Calculations on the reaction CHCHCC* → C2H2* + C2* on Al/Cu-terminated η2-CuAl(001) (axes b < c < a) with rev-vdW-DF2 yield a TS bond distance of the cleaving C–C bond of 2.10 Å, an imaginary frequency of the transition state (magnitude, rigid slab) of 317 cm-1, a net Bader charge on the adsorbate in the activated complex of -3.01 e and a ZPE(TS) − ZPE(reactant state) of -0.08 eV.
Calculations on the reaction CHC* → CH* + C* on Sc/Si-terminated ScSi(010) (axes c < a < b) with rev-vdW-DF2 yield a TS bond distance of the cleaving C–C bond of 2.33 Å, an imaginary frequency of the transition state (magnitude, rigid slab) of 300 cm-1, a net Bader charge on the adsorbate in the activated complex of -3.06 e and a ZPE(TS) − ZPE(reactant state) of -0.07 eV.
Calculations on CH2CCHC(CH)O* dissociation into CH2CCHCO* and CH* on the Al/Ru-terminated RuAl(110) surface with rev-vdW-DF2 yield a TS bond distance of the cleaving C–C bond of 1.99 Å, an imaginary frequency of the transition state (magnitude, rigid slab) of 194 cm-1, a net Bader charge on the adsorbate in the activated complex of -2.21 e and a ZPE(TS) − ZPE(reactant state) of -0.08 eV.
Calculations on CHCN(ads) → CH(ads) + CN(ads) on NiSi(010) (Ni–Si termination, axis order b < a < c) with rev-vdW-DF2 yield a TS bond distance of the cleaving C–C bond of 1.93 Å, an imaginary frequency of the transition state (magnitude, rigid slab) of 334 cm-1, a net Bader charge on the adsorbate in the activated complex of -2.17 e and a ZPE(TS) − ZPE(reactant state) of -0.06 eV.
Calculations on the reaction CH2CC* → CH2* + C2* on Al-terminated Ni2Al3(10-11) with rev-vdW-DF2 yield a TS bond distance of the cleaving C–C bond of 2.08 Å, an imaginary frequency of the transition state (magnitude, rigid slab) of 368 cm-1 and a ZPE(TS) − ZPE(reactant state) of -0.09 eV.